First-principles data

Crystal & Symmetry & Method & Result \\
\hline
hexagonal Na₃O₇Si₂Yb & P6₃/m, #176 & r2SCAN & mean Na Bader volume 9.2 Å³; mean Yb Bader volume 12.5 Å³; mean Si Bader volume 2.8 Å³; mean O Bader volume 17.8 Å³ \\
Rh2Pt2Zn & C2/m & r2SCAN & mean Rh Bader volume 14.2 Å³; mean Pt Bader volume 16.4 Å³; mean Zn Bader volume 10.1 Å³ \\
tetragonal ScSn₂Zr₂ & P4/mbm, #127 & r2SCAN & mean Sc Bader volume 13.9 Å³; mean Zr Bader volume 19.6 Å³; mean Sn Bader volume 31.3 Å³ \\
monoclinic Na₂Pb₃S₆Zr & C2/m, #12 & r2SCAN & mean Na Bader volume 9.4 Å³; mean Pb Bader volume 24.6 Å³; mean Zr Bader volume 13.0 Å³; mean S Bader volume 30.4 Å³ \\
monoclinic CuGa₁₇Zn₁₁ & Cm, #8 & r2SCAN & mean Cu Bader volume 14.2 Å³; mean Zn Bader volume 15.3 Å³; mean Ga Bader volume 17.8 Å³ \\
alpha-O₇Sr₂V₂ & P1̄, #2 & r2SCAN & mean Sr Bader volume 16.9 Å³; mean V Bader volume 7.5 Å³; mean O Bader volume 15.9 Å³ \\
tetragonal B₄Co₄Zr & P4₂/n, #86 & r2SCAN & mean Zr Bader volume 11.9 Å³; mean Co Bader volume 10.0 Å³; mean B Bader volume 7.8 Å³ \\
triclinic Li₈O₆Os & P1̄, #2 & r2SCAN & mean Li Bader volume 2.8 Å³; mean Os Bader volume 12.4 Å³; mean O Bader volume 15.1 Å³ \\